reactant complex of the gas-phase protolysis TaH2Cp2F + HF → TaHCp2F2 + H2, singlet
functional: ωB97X-D3(BJ)
H-H distance (bond that the reaction forms): 2.71 Å
H-H Mayer bond order (bond that the reaction forms): 0.00

TS of the protolysis SiHF₂N(CH₃)₂(g) + HF(g) → SiF₃N(CH₃)₂(g) + H₂(g), singlet path
functional: ωB97X-D3(BJ)
H-H distance (forming bond): 0.99 Å
H-H Mayer bond order (forming bond): 0.43

transition state of the gas-phase protolysis MoH2Cp2 + HBr → MoHCp2Br + H2, singlet path
functional: ωB97X-D3(BJ)
H-H distance (forming bond): 0.78 Å
H-H Mayer bond order (forming bond): 0.79

the transition state of the gas-phase protolysis GeH3NH2 + NH3 → GeH2(NH2)2 + H2, singlet path
functional: ωB97X-D3(BJ)
H-H distance (forming bond): 1.20 Å
H-H Mayer bond order (forming bond): 0.47